Computed values

At the MGGAC level, a free-standing 2D crystal of ordered GaTe0.5S0.5 (C2/m) (2L) shows an electron affinity of 3.93 eV.

According to PBEsol+DMFT, L12 Rh3Ta has a largest lasting moment of a d shell in the paramagnet of 0.037 μB and a largest instantaneous moment of a d shell of 1.262 μB.

At the PBEsol level, neutral V_Bi in BiZnPd6 (P4/mmm) (32-atom host supercell, chemical potentials taken from the elemental phases) shows a defect formation energy of 3.07 eV.

At the r2SCAN+D3(BJ) level, Ga2BAs3 (I-4m2) shows a volume of 19.3 Å³ per atom.

According to r2SCAN, neutral Ag_i in Ag3PdBa2Sb4 (P-4m2) (30-atom host supercell, chemical potentials taken from the elemental phases) has a defect formation energy of 0.85 eV.

At the OFR2 level, Ni2Ir (I4/mmm) shows a volume of 11.7 Å³ per atom.

At the TASK level, the (100) surface plane of Hg2As3Br (C2/c) (8.0-Å-thick slab) shows a computed band gap of 2.20 eV.

At the HSE06+D3(BJ) level, Cl_S (next to 1 Mo and 2 Ti) in Mo3TiS2Se6 (Cm) (1 of 4 replaced) shows a density of states within about 0.4 eV of the Fermi level of 0.140 states/eV per atom.

According to r2SCAN, the (001) surface of Ni8Te (I4/mmm) (3.6 Å film) has a net moment of 0.51 μB per atom.

According to LDA, La_Sc in orthorhombic perovskite AlScO3 (1 of 8 replaced) has a computed widest gap near the Fermi level of 4.352 eV and a computed gap between filled and empty levels of 4.352 eV.

At the r2SCAN+rVV10 level, Pd_Au in Au2Nb (P6/mmm) (1 of 18 replaced) shows a substitution energy of -0.61 eV.

According to PBEsol, Zr2WGe2 (P4/mbm) (remark: without LO-TO splitting) has a top optical phonon of 301 cm⁻¹.

At the vdW-DF-C09 level, Ge_As in Sr2As (I4/mmm) (1 of 10 replaced) (remark: doubtful: it includes the strain energy of another functional's geometry) shows a substitution energy of 1.13 eV.

At the PBEsol level, the (110) surface plane of chalcopyrite Ga0.5Al0.5As (I-42d) (10.0-Å-thick slab) shows an electron affinity of 4.46 eV.

At the r2SCAN level, Ca_Mg in Zn2MgO3 (C222_1) (1 of 8 replaced) shows a substitution energy of -0.04 eV.

According to LDA, a free-standing 2D crystal of Pt2VSSe5 (Cm) (1 ML) (remark: doubtful) has an ionization potential of 5.15 eV.